Relaxed structures from a DFT study of an Al vacancy near the interface of Al2O3 on Al0.25Ga0.75N(0001)

They can include metastable forms and reference structures, such as a clean host or a free molecule. Learned potentials proposed many of the starting structures, and made any amorphous part.

A periodic cell (Al70Ga56H4N75O79, charge +2, net moment 1 μB), relaxed in r2SCAN:
284
Lattice="11.4785 0 0 -0.4415 11.47 0 -0.3357 -0.4538 23.5157" pbc="T T T"
N 3.503 0.93 0.018
N 5.573 3.219 0.004
N 8.714 2.423 0.139
N 2.519 4.056 0.061
N 10.933 4.826 0.092
N 7.836 5.529 0.062
N 0.834 10.146 0.122
N 0.335 1.709 0.169
N 4.696 6.329 0.211
N 6.915 8.621 0.196
N 6.542 0.174 0.277
N 1.73 7.118 0.277
N 10.047 7.876 0.331
N 3.915 9.396 0.314
N 9.122 10.949 0.333
Ga 2.182 2.229 0.363
Al 5.211 1.498 0.722
Ga 10.449 3.051 0.72
Ga 7.342 3.752 0.668
Ga 4.322 4.492 0.725
Ga 1.194 5.294 0.76
Ga 9.56 6.032 0.792
Ga 6.534 6.788 0.773
Ga 0.354 8.388 0.849
Ga 2.576 10.727 0.814
Ga 10.949 11.36 0.806
Al 8.275 0.742 0.865
Al 3.475 7.613 0.853
Ga 8.664 9.117 0.891
Al 5.666 9.869 0.863
N 5.345 1.438 2.584
N 8.264 0.683 2.75
N 10.499 2.997 2.681
N 7.392 3.759 2.672
N 4.274 4.482 2.693
N 1.212 5.337 2.727
N 6.506 6.807 2.732
N 3.382 7.601 2.745
N 9.605 6.035 2.752
N 0.403 8.346 2.797
N 8.726 9.104 2.812
N 5.656 9.901 2.752
N 10.973 11.406 2.754
N 2.592 10.866 2.987
Al 6.507 0.2 3.312
Ga 8.692 2.485 3.336
Ga 5.617 3.17 3.274
Ga 2.528 4.079 3.344
Ga 7.823 5.514 3.347
Ga 4.744 6.289 3.34
Ga 0.261 1.719 3.384
Ga 10.926 4.769 3.371
Al 1.674 7.073 3.381
Ga 10.055 7.814 3.381
Ga 6.953 8.581 3.403
Ga 3.928 9.352 3.421
Ga 9.146 10.897 3.394
Ga 0.732 10.118 3.47
N 3.181 0.64 3.609
N 3.304 0.66 4.987
N 6.508 0.139 5.218
N 5.619 3.185 5.241
N 0.29 1.692 5.307
N 8.768 2.457 5.294
N 2.533 3.93 5.258
N 10.912 4.684 5.324
N 7.795 5.522 5.3
N 4.785 6.272 5.292
N 1.653 6.999 5.272
N 10.016 7.812 5.327
N 3.853 9.309 5.335
N 9.16 10.819 5.341
N 6.983 8.538 5.35
N 0.779 10.072 5.377
Ga 5.226 1.411 5.842
Ga 8.278 0.664 5.924
Ga 2.057 2.175 5.901
Ga 7.402 3.716 5.905
Ga 4.321 4.474 5.881
Ga 9.582 6.003 5.923
Al 6.52 6.781 5.907
Ga 3.423 7.509 5.938
Al 8.722 9.062 5.937
Ga 5.641 9.834 5.936
Al 2.52 10.47 5.94
Al 10.473 2.951 5.953
Ga 1.192 5.229 5.956
Ga 0.313 8.263 5.964
Ga 10.917 11.351 5.995
N 5.12 1.409 7.776
N 10.486 2.879 7.848
N 4.254 4.467 7.808
N 6.52 6.782 7.788
N 8.744 9.074 7.825
N 2.554 10.574 7.807
N -0.073 -0.076 7.927
N 8.267 0.683 7.872
N 2.057 2.185 7.859
N 7.421 3.67 7.852
N 1.24 5.19 7.912
N 9.604 5.985 7.858
N 3.42 7.587 7.873
N 0.335 8.28 7.896
N 5.577 9.847 7.865
Ga 5.61 3.204 8.42
Ga 4.753 6.269 8.422
Ga 6.483 0.167 8.489
Ga 3.38 0.886 8.504
Al 0.316 1.664 8.54
Al 8.733 2.423 8.465
Al 2.564 3.939 8.468
Ga 10.891 4.696 8.514
Ga 7.824 5.497 8.471
Ga 1.669 7.019 8.522
Ga 10.04 7.764 8.522
Ga 6.956 8.588 8.451
Al 3.85 9.343 8.478
Ga 9.172 10.859 8.515
Ga 0.789 10.062 8.551
N 8.768 2.442 10.343
N 5.591 3.243 10.35
N 4.759 6.254 10.331
N 6.44 0.191 10.439
N 2.642 3.951 10.37
N 7.801 5.513 10.413
N 6.929 8.675 10.375
N 3.842 9.393 10.363
N 9.2 10.867 10.45
N 3.355 0.87 10.46
N 0.297 1.666 10.479
N 10.867 4.676 10.474
N 1.684 7.005 10.482
N 10.049 7.738 10.458
N 0.84 10.024 10.502
Ga 7.394 3.691 10.912
Ga 1.228 5.175 10.894
Ga 5.11 1.496 11.029
Al 10.449 2.91 11.048
Al 4.374 4.537 10.981
Ga 6.494 6.84 10.97
Ga 3.487 7.575 10.979
Ga 8.736 9.089 11.011
Al 5.585 9.889 10.984
Ga 8.259 0.663 11.069
Ga 2.073 2.208 11.071
Al 2.544 10.58 11.116
Ga -0.072 -0.2 11.191
Ga 9.528 5.989 11.182
Ga 0.329 8.234 11.153
H 8.255 0.647 12.601
O 7.333 3.352 12.742
O 4.745 4.754 12.734
O 1.17 4.984 12.719
O 6.599 7.33 12.728
O 5.336 9.899 12.72
O 4.723 2.023 12.836
O 3.876 7.466 12.775
O 9.068 8.953 12.826
O 10.402 2.97 12.869
O 2.593 10.791 12.903
O 1.861 2.416 12.981
O 9.002 6.098 13.007
O 0.237 7.871 13.045
O -0.246 10.729 12.989
Al 5.691 3.383 13.621
Al 8.157 7.638 13.562
Al 0.506 3.566 13.673
Al 5.322 8.285 13.696
Al 8.758 2.853 13.754
Al 3.995 6.019 13.802
Al 0.844 6.371 13.783
Al 4.174 10.735 13.823
Al 3.31 2.173 13.984
Al 10.575 9.188 13.955
Al 1.142 11.161 14.188
O 8.693 1.279 14.615
O -0.359 5.345 14.592
O 2.411 6.166 14.653
O 5.548 0.406 14.806
O 4.141 3.55 14.832
Al 9.34 5.701 14.796
O 6.966 8.56 14.753
O 5.102 6.767 14.922
O 4.244 9.305 14.856
O 3.097 0.7 14.998
O 9.611 7.599 14.982
O 0.445 0.803 15.071
O 6.689 2.918 15.08
O 9.032 3.951 15.06
O 0.756 9.649 15.114
O 9.478 10.195 15.121
Al 10.17 0.45 15.262
Al 7.048 1.089 15.429
O 0.869 3.359 15.404
O 7.533 5.857 15.52
Al 8 9.552 15.841
Al 6.514 7.236 16.009
Al 7.499 4.145 16.177
Al 4.513 0.769 16.342
Al -0.107 4.754 16.331
Al 2.359 6.366 16.418
O 7.267 11.02 16.411
Al 4.036 9.042 16.545
Al 0.557 1.943 16.554
Al 4.348 3.88 16.574
O 2.525 8.113 16.739
O 10.313 1.3 16.783
O 9.754 5.701 16.822
Al 1 9.123 16.767
O 0.741 6.163 16.872
Al 9.657 7.486 16.897
O 6.146 1.354 17.03
O 7.995 8.18 16.982
O 3.815 2.286 17.127
O 5.924 4.442 17.218
O 5.319 7.968 17.218
O 3.255 5.119 17.302
O 10.818 8.791 17.294
O 3.953 10.675 17.291
O -0.196 3.432 17.559
O 8.481 3.72 17.673
Al 7.155 0.305 17.928
Al 9.598 2.397 17.95
O 1.525 1.368 18.018
O 1.574 9.832 18.362
Al 9.075 5.268 18.552
O 8.479 1.116 18.654
Al 3.256 2.253 18.797
O 9.731 7.138 18.866
Al 5.07 7.609 18.934
Al 5.884 4.572 19.034
Al 10.284 9.227 18.959
Al 1.513 -0.065 19.091
O 5.902 10.718 19.089
Al 2.927 5.263 19.224
O 8.692 10.03 19.238
Al 4.091 10.578 19.19
O -0.632 10.946 19.171
Al 0.261 3.373 19.334
O 2.108 3.614 19.289
O 4.649 5.95 19.303
O 3.741 8.75 19.273
O 1.679 6.592 19.354
O 3.412 0.544 19.482
O 10.542 2.079 19.482
O 4.776 3.222 19.535
O 10.631 4.858 19.523
Al 1.945 8.392 19.528
Al 9.842 0.405 19.56
O 7.517 5.157 19.569
Al -0.182 6.603 19.69
Al 7.109 9.62 19.726
O 6.482 8.032 19.827
O 0.118 8.463 19.961
O 1.581 -0.312 21.027
O 6.699 2.007 21.207
O 0.513 3.523 21.227
O 3.032 5.113 21.168
O 3.993 10.551 21.206
O 9.301 0.553 21.297
O 3.384 2.225 21.437
Al 5.226 2.888 21.404
O 5.781 4.717 21.428
O 2.041 8.614 21.366
Al 3.207 0.396 21.468
O 8.908 3.792 21.466
Al 7.577 5.082 21.492
O 10.826 6.32 21.463
O 7.242 9.698 21.503
Al 2.229 3.611 21.625
O 8.021 6.875 21.612
O 4.808 7.608 21.641
Al 0.478 9.548 21.633
Al 8.319 2.059 21.746
Al 10.566 4.496 21.666
O 10.053 9.233 21.668
Al 4.462 5.858 21.849
Al 6.619 8.022 21.757
Al 3.654 8.963 21.933
Al 9.634 7.488 22.012
Al 8.753 10.419 22.022
H -0.091 1.201 22.662
H 6.248 -0.326 22.769
H 1.366 6.697 22.771

A periodic cell (Al70Ga56H4N75O79, charge +1), relaxed in r2SCAN:
284
Lattice="11.4785 0 0 -0.4415 11.47 0 -0.3357 -0.4538 23.5157" pbc="T T T"
N 3.408 0.959 0.085
N 5.533 3.157 0.14
N 2.489 4.048 0.12
N 10.912 4.824 0.097
N 7.812 5.497 0.084
N 0.813 10.143 0.119
N 0.307 1.727 0.196
N 8.677 2.41 0.157
N 4.682 6.306 0.225
N 6.906 8.605 0.207
N 1.715 7.124 0.278
N 10.034 7.868 0.343
N 3.915 9.377 0.307
N 6.474 0.192 0.392
N 9.092 10.95 0.352
Ga 10.418 3.048 0.735
Ga 7.303 3.719 0.707
Al 5.078 1.456 0.801
Ga 2.097 2.269 0.771
Ga 4.288 4.477 0.776
Ga 1.172 5.307 0.787
Ga 9.54 6.023 0.808
Ga 6.517 6.768 0.792
Ga 2.569 10.709 0.825
Ga 10.938 11.381 0.807
Al 8.247 0.738 0.898
Al 3.464 7.599 0.858
Ga 0.346 8.395 0.866
Ga 8.656 9.111 0.91
Al 5.656 9.84 0.89
N 11.436 -0.012 2.748
N 10.453 3.01 2.688
N 7.316 3.682 2.712
N 4.226 4.443 2.735
N 1.19 5.358 2.739
N 6.497 6.772 2.746
N 3.392 7.581 2.744
N 8.206 0.683 2.777
N 4.987 1.205 2.847
N 9.577 6.042 2.764
N 0.434 8.394 2.808
N 8.744 9.114 2.825
N 5.7 9.845 2.771
N 2.732 10.856 2.891
Ga 0.409 1.824 3.287
Ga 2.419 3.914 3.267
Al 6.512 0.099 3.403
N 3.563 0.775 3.421
Ga 8.701 2.473 3.368
Ga 5.538 3.156 3.355
Ga 10.913 4.778 3.367
Ga 7.802 5.477 3.362
Ga 4.72 6.255 3.357
Al 1.679 7.073 3.382
Ga 10.086 7.833 3.384
Ga 6.985 8.54 3.42
Ga 3.942 9.344 3.398
Ga 0.841 10.216 3.429
Ga 9.182 10.921 3.396
N 3.526 0.78 5.03
N 2.546 3.936 5.234
N 6.576 0.122 5.274
N 0.349 1.717 5.258
N 8.801 2.455 5.317
N 5.651 3.181 5.287
N 10.932 4.696 5.323
N 7.821 5.518 5.312
N 4.806 6.275 5.307
N 1.679 7.015 5.274
N 10.058 7.825 5.33
N 3.89 9.324 5.324
N 0.856 10.119 5.349
N 9.209 10.825 5.341
N 7.022 8.525 5.365
Ga -0.06 -0.084 5.95
Ga 8.328 0.659 5.943
Ga 5.239 1.383 5.867
Ga 2.137 2.154 5.85
Al 10.527 2.949 5.93
Ga 7.431 3.712 5.921
Ga 4.317 4.473 5.873
Ga 1.227 5.227 5.93
Ga 9.615 6.013 5.918
Al 6.544 6.774 5.915
Ga 3.445 7.53 5.931
Ga 0.365 8.308 5.939
Al 8.763 9.069 5.935
Ga 5.676 9.819 5.95
Al 2.599 10.559 5.888
N 5.174 1.414 7.812
N 2.099 2.189 7.845
N 10.524 2.884 7.839
N 4.282 4.472 7.811
N 6.55 6.784 7.798
N 8.777 9.082 7.827
N 2.6 10.596 7.785
N -0.034 -0.064 7.902
N 8.31 0.686 7.89
N 7.456 3.676 7.867
N 1.27 5.199 7.903
N 9.635 5.996 7.858
N 3.45 7.599 7.872
N 0.371 8.3 7.881
N 5.612 9.847 7.88
Ga 5.641 3.211 8.422
Ga 4.776 6.273 8.415
Ga 6.524 0.171 8.499
Ga 3.42 0.899 8.499
Al 0.361 1.672 8.518
Al 8.774 2.43 8.461
Al 2.589 3.94 8.453
Ga 10.925 4.702 8.498
Ga 7.858 5.503 8.471
Ga 1.696 7.028 8.504
Ga 10.079 7.776 8.509
Ga 6.991 8.59 8.453
Al 3.878 9.356 8.469
Ga 0.834 10.082 8.522
Ga 9.221 10.866 8.504
N 8.797 2.45 10.343
N 4.783 6.261 10.33
N 5.617 3.252 10.358
N 2.665 3.957 10.366
N 7.829 5.518 10.417
N 6.958 8.678 10.381
N 3.868 9.4 10.362
N 9.236 10.869 10.444
N 6.476 0.192 10.457
N 3.384 0.876 10.464
N 0.326 1.671 10.47
N 10.893 4.681 10.468
N 1.708 7.011 10.475
N 10.08 7.745 10.453
N 0.871 10.034 10.488
Ga 7.421 3.696 10.911
Ga 1.252 5.182 10.885
Ga 5.139 1.5 11.027
Al 10.479 2.916 11.039
Al 4.396 4.543 10.975
Ga 6.518 6.844 10.966
Ga 3.51 7.581 10.971
Ga 8.767 9.093 11.004
Al 5.612 9.891 10.986
Ga 8.299 0.668 11.063
Ga 2.1 2.214 11.061
Ga 0.358 8.244 11.141
Al 2.57 10.586 11.111
Ga -0.039 -0.195 11.177
Ga 9.556 5.995 11.175
H 8.322 0.667 12.597
O 7.348 3.351 12.745
O 4.755 4.758 12.735
O 1.18 4.987 12.717
O 6.608 7.325 12.731
O 5.351 9.892 12.725
O 4.74 2.022 12.841
O 3.884 7.465 12.775
O 9.079 8.953 12.825
O 10.421 2.969 12.866
O 2.607 10.787 12.904
O 1.876 2.419 12.979
O 9.018 6.101 13.005
O 0.249 7.875 13.043
O -0.228 10.725 12.983
Al 5.701 3.386 13.617
Al 8.167 7.638 13.559
Al 8.775 2.847 13.744
Al 0.523 3.564 13.669
Al 5.33 8.278 13.696
Al 3.998 6.017 13.802
Al 0.849 6.372 13.78
Al 4.185 10.725 13.822
Al 10.584 9.191 13.948
Al 3.324 2.17 13.98
Al 1.149 11.162 14.189
O 8.69 1.28 14.623
O -0.352 5.348 14.594
O 2.414 6.171 14.656
O 5.547 0.399 14.812
O 4.141 3.556 14.828
Al 9.345 5.699 14.793
O 6.969 8.556 14.755
O 5.105 6.765 14.925
O 4.251 9.301 14.863
O 3.095 0.702 14.998
O 9.611 7.597 14.986
O 0.439 0.803 15.063
O 6.682 2.916 15.085
O 9.033 3.948 15.053
O 0.756 9.655 15.125
O 9.478 10.193 15.118
Al 10.167 0.446 15.262
Al 7.045 1.09 15.435
O 0.869 3.357 15.405
O 7.533 5.854 15.521
Al 8.002 9.547 15.843
Al 6.513 7.234 16.015
Al 7.5 4.143 16.174
Al 4.509 0.762 16.346
Al -0.108 4.75 16.334
Al 2.359 6.365 16.423
O 7.264 11.012 16.417
Al 0.55 1.937 16.551
Al 4.342 3.88 16.571
Al 4.033 9.042 16.554
O 2.52 8.114 16.746
O 10.308 1.29 16.784
O 9.752 5.694 16.822
Al 0.993 9.123 16.779
O 0.742 6.156 16.881
Al 9.652 7.477 16.903
O 6.143 1.346 17.036
O 7.99 8.173 16.983
O 3.81 2.282 17.114
O 5.921 4.441 17.214
O 5.31 7.96 17.232
O 3.263 5.125 17.299
O 10.808 8.787 17.303
O 3.944 10.673 17.303
O -0.211 3.422 17.556
O 8.475 3.713 17.673
Al 7.149 0.295 17.936
O 1.517 1.344 18.001
Al 9.598 2.392 17.951
O 1.561 9.823 18.377
Al 9.062 5.26 18.56
O 8.473 1.114 18.656
Al 3.217 2.239 18.773
O 9.715 7.125 18.866
Al 5.87 4.566 19.026
Al 5.052 7.604 18.953
Al 10.267 9.224 18.97
Al 1.505 -0.07 19.109
O 5.884 10.725 19.109
O 2.087 3.607 19.225
Al 2.909 5.239 19.244
O 8.671 10.024 19.243
Al 4.066 10.592 19.22
O -0.647 10.941 19.178
Al 0.257 3.376 19.34
O 4.635 5.94 19.318
O 3.731 8.756 19.299
O 1.669 6.583 19.372
O 3.381 0.548 19.489
O 10.542 2.072 19.485
O 4.763 3.211 19.516
O 10.618 4.85 19.52
Al 1.928 8.386 19.546
Al 9.83 0.405 19.575
O 7.498 5.138 19.58
Al -0.199 6.594 19.702
Al 7.089 9.622 19.749
O 6.469 8.03 19.837
O 0.098 8.453 19.97
O 1.554 -0.313 21.042
O 6.662 1.989 21.241
O 0.516 3.529 21.226
O 3.016 5.061 21.182
O 3.951 10.571 21.247
O 9.267 0.545 21.302
Al 5.183 2.865 21.36
O 2.023 8.612 21.374
O 3.388 2.229 21.458
O 8.891 3.771 21.473
O 5.754 4.675 21.456
Al 7.554 5.054 21.518
O 10.799 6.308 21.465
O 7.216 9.691 21.524
Al 3.147 0.413 21.562
O 7.998 6.852 21.628
O 4.79 7.583 21.643
Al 2.207 3.578 21.745
Al 10.554 4.48 21.686
O 10.022 9.224 21.673
Al 0.458 9.547 21.654
Al 8.288 2.045 21.773
Al 6.601 8.006 21.774
Al 4.438 5.829 21.867
Al 3.641 8.954 21.94
Al 9.613 7.476 22.028
Al 8.729 10.416 22.044
H 0.011 1.262 22.689
H 1.347 6.701 22.773
H 6.139 -0.239 22.879

A periodic cell (Al70Ga56H4N75O79, charge +3), relaxed in r2SCAN:
284
Lattice="11.4785 0 0 -0.4415 11.47 0 -0.3357 -0.4538 23.5157" pbc="T T T"
N 3.437 0.902 0.011
N 0.738 10.084 0.041
N 0.306 1.684 0.149
N 2.512 4.012 0.101
N 10.917 4.788 0.096
N 7.802 5.463 0.081
N 8.678 2.392 0.157
N 4.686 6.269 0.218
N 6.896 8.574 0.189
N 3.919 9.33 0.225
N 1.709 7.081 0.264
N 10.008 7.832 0.317
Ga 2.521 10.609 0.344
N 9.068 10.919 0.325
N 6.469 0.159 0.391
N 5.54 3.098 0.422
Ga 2.109 2.21 0.747
Ga 10.435 3.005 0.734
Ga 7.315 3.694 0.742
Al 5.068 1.395 0.822
Ga 4.28 4.445 0.806
Ga 1.189 5.241 0.788
Ga 9.536 5.978 0.786
Ga 6.517 6.738 0.776
Al 3.46 7.556 0.805
Ga 0.318 8.327 0.804
Al 5.653 9.819 0.835
Ga 10.904 11.368 0.755
Al 8.241 0.725 0.873
Ga 8.644 9.086 0.877
N 2.037 2.263 2.632
N 10.464 2.971 2.699
N 7.373 3.707 2.749
N 1.211 5.343 2.748
N 6.511 6.781 2.743
N 3.387 7.567 2.711
N 5.69 9.862 2.742
N 10.921 11.401 2.713
N 8.21 0.689 2.76
N 4.264 4.498 2.778
N 9.59 6.003 2.751
N 0.393 8.318 2.761
N 8.737 9.096 2.805
N 5.019 1.236 2.925
Ga 0.386 1.744 3.312
Ga 5.597 3.229 3.345
Ga 2.495 3.948 3.315
Al 6.571 0.102 3.413
Ga 8.722 2.484 3.375
Ga 10.94 4.74 3.359
Ga 7.825 5.483 3.373
Ga 4.76 6.241 3.371
Al 1.671 7.045 3.371
Ga 10.034 7.765 3.37
Ga 7.01 8.524 3.41
Ga 4.114 9.135 3.447
Ga 9.121 10.906 3.386
Ga 0.459 10.044 3.478
N 3.977 0.573 3.59
N 3.819 0.693 4.861
N 6.609 0.148 5.276
N 0.309 1.732 5.298
N 8.788 2.475 5.328
N 5.674 3.259 5.294
N 2.552 4.007 5.29
N 10.935 4.715 5.332
N 7.832 5.564 5.321
N 4.809 6.322 5.318
N 1.679 7.057 5.263
N 10.062 7.851 5.316
N 3.885 9.346 5.294
N 0.854 10.154 5.304
N 9.217 10.84 5.333
N 7.019 8.56 5.353
Ga 5.346 1.484 5.903
Ga 7.448 3.765 5.938
Ga 4.332 4.519 5.914
Ga 9.62 6.037 5.933
Al 6.55 6.809 5.93
Al 8.764 9.09 5.942
Al 2.592 10.576 5.853
Ga -0.081 -0.049 5.994
Ga 8.353 0.683 5.965
Ga 1.887 2.431 6.042
Al 10.478 2.986 5.957
Ga 1.206 5.3 5.959
Ga 3.436 7.539 5.956
Ga 0.359 8.311 5.961
Ga 5.698 9.859 5.967
N 2.596 10.643 7.735
N 5.177 1.458 7.815
N 4.283 4.514 7.838
N 6.55 6.821 7.804
N 8.774 9.111 7.825
N -0.038 -0.036 7.92
N 8.312 0.714 7.9
N 2.067 2.251 7.922
N 10.517 2.918 7.858
N 7.459 3.712 7.877
N 1.264 5.245 7.92
N 9.638 6.03 7.865
N 3.443 7.639 7.874
N 0.369 8.339 7.88
N 5.606 9.881 7.874
Ga 5.648 3.258 8.449
Ga 4.781 6.318 8.436
Ga 6.525 0.203 8.516
Ga 3.423 0.937 8.497
Al 8.765 2.462 8.485
Al 2.595 4.013 8.51
Ga 10.918 4.737 8.526
Ga 7.859 5.539 8.487
Ga 1.69 7.069 8.533
Ga 10.073 7.808 8.527
Ga 6.989 8.62 8.468
Al 3.872 9.396 8.467
Ga 0.832 10.116 8.535
Ga 9.21 10.886 8.53
Al 0.323 1.698 8.58
N 4.778 6.296 10.338
N 3.86 9.434 10.349
N 3.378 0.907 10.447
N 8.793 2.476 10.357
N 5.616 3.283 10.369
N 2.664 3.996 10.396
N 7.826 5.55 10.421
N 6.952 8.71 10.384
N 6.47 0.221 10.457
N 0.315 1.695 10.498
N 10.89 4.71 10.482
N 1.703 7.046 10.484
N 10.077 7.778 10.458
N 0.866 10.064 10.482
N 9.228 10.895 10.457
Ga 7.421 3.729 10.926
Ga 1.245 5.218 10.91
Ga 5.135 1.528 11.031
Al 4.399 4.578 10.994
Ga 6.514 6.873 10.976
Ga 3.505 7.617 10.983
Ga 8.758 9.119 11.023
Al 5.604 9.921 10.991
Ga 8.29 0.696 11.081
Ga 2.096 2.243 11.077
Al 10.469 2.945 11.063
Al 2.564 10.616 11.103
Ga -0.048 -0.174 11.199
Ga 9.554 6.027 11.185
Ga 0.352 8.276 11.159
H 8.304 0.677 12.611
O 7.348 3.369 12.747
O 4.769 4.786 12.739
O 1.182 5.004 12.729
O 6.6 7.351 12.733
O 5.334 9.916 12.721
O 4.735 2.035 12.832
O 3.874 7.486 12.778
O 9.07 8.963 12.833
O 10.417 2.988 12.876
O 2.59 10.797 12.883
O 1.871 2.433 12.982
O 9.013 6.118 13
O 0.243 7.886 13.044
O -0.237 10.724 12.984
Al 5.699 3.4 13.616
Al 8.155 7.65 13.569
Al 8.77 2.855 13.75
Al 0.518 3.582 13.679
Al 5.321 8.305 13.696
Al 3.995 6.038 13.805
Al 0.848 6.39 13.79
Al 4.161 10.751 13.818
Al 3.32 2.174 13.975
Al 10.575 9.19 13.96
Al 1.143 11.16 14.184
O 8.695 1.286 14.619
O -0.351 5.359 14.598
O 2.413 6.187 14.662
O 5.556 0.406 14.8
O 4.138 3.567 14.803
Al 9.348 5.71 14.777
O 6.962 8.577 14.757
O 4.227 9.318 14.847
O 5.1 6.789 14.924
O 3.108 0.678 14.965
O 9.62 7.605 14.982
O 0.438 0.806 15.059
O 6.691 2.92 15.074
O 9.042 3.96 15.051
O 0.755 9.653 15.121
O 9.477 10.194 15.124
Al 10.164 0.446 15.26
Al 7.049 1.098 15.43
O 0.865 3.362 15.41
O 7.543 5.876 15.486
Al 7.995 9.56 15.847
Al 6.512 7.243 16.004
Al 7.511 4.158 16.144
Al 4.519 0.751 16.321
Al -0.119 4.751 16.336
Al 2.349 6.36 16.427
O 7.266 11.029 16.416
Al 0.532 1.939 16.537
Al 4.338 3.881 16.54
Al 4.024 9.036 16.529
O 10.302 1.279 16.789
O 9.743 5.7 16.831
O 2.517 8.108 16.764
Al 0.988 9.121 16.773
O 0.734 6.153 16.892
Al 9.649 7.482 16.885
O 6.131 1.352 17.031
O 3.787 2.273 17.046
O 7.989 8.177 16.979
O 5.921 4.479 17.143
O 5.305 7.974 17.222
O 3.255 5.111 17.289
O 10.806 8.783 17.302
O 3.931 10.665 17.29
O -0.223 3.417 17.554
O 8.462 3.713 17.66
Al 7.144 0.307 17.93
Al 9.589 2.392 17.949
O 1.515 1.322 17.981
O 1.57 9.818 18.375
Al 9.053 5.256 18.549
O 8.458 1.128 18.666
Al 3.135 2.208 18.667
Al 5.878 4.597 18.93
O 9.709 7.137 18.882
Al 5.055 7.593 18.93
Al 10.228 9.189 18.962
Al 1.481 -0.089 19.1
O 5.873 10.723 19.087
O 2.078 3.587 19.198
Al 2.911 5.219 19.219
O 8.648 10.028 19.229
Al 4.062 10.588 19.181
O -0.661 10.909 19.199
Al 0.247 3.37 19.336
O 4.64 5.929 19.287
O 3.737 8.737 19.341
O 4.772 3.224 19.383
O 1.668 6.567 19.365
O 3.385 0.563 19.475
O 10.548 2.054 19.479
O 10.602 4.84 19.519
Al 1.925 8.366 19.512
Al 9.817 0.395 19.564
O 7.482 5.127 19.564
Al -0.199 6.573 19.691
Al 7.068 9.615 19.725
O 6.472 8.013 19.814
O 0.097 8.444 19.954
O 1.571 -0.329 21.019
Al 5.181 2.858 21.11
O 3.023 5.039 21.148
O 0.53 3.522 21.215
O 3.974 10.556 21.196
O 9.243 0.529 21.293
O 6.628 1.959 21.261
O 3.46 2.241 21.448
O 2.014 8.61 21.356
Al 3.192 0.421 21.47
O 8.883 3.745 21.465
O 5.741 4.604 21.453
Al 7.539 5.011 21.499
O 10.805 6.29 21.462
Al 0.404 9.514 21.54
O 7.181 9.669 21.508
O 7.981 6.807 21.613
O 4.81 7.518 21.619
O 9.977 9.191 21.625
Al 2.225 3.564 21.742
Al 10.556 4.454 21.679
Al 6.605 7.971 21.74
Al 8.27 2.026 21.771
Al 3.681 8.9 21.786
Al 4.443 5.771 21.86
Al 9.591 7.44 21.994
Al 8.695 10.393 22.011
H -0.044 1.22 22.643
H 1.336 6.638 22.758
H 6.118 -0.243 22.878
